formula & space group & case & theory & calculated widest gap in the density of states around E$_{F}$ [eV] & calculated E$_{gap}$ (HOMO-LUMO) [eV] & total spin moment m$_{s}$ of the cell [μ_B] & largest on-site spin moment [μ_B] \\
\hline
La2Zr2O7 & Fd-3m & Lu substituting for Zr, 1 in 8 & HSE06 & 4.976 & 0.000 & 1 & 0.176 \\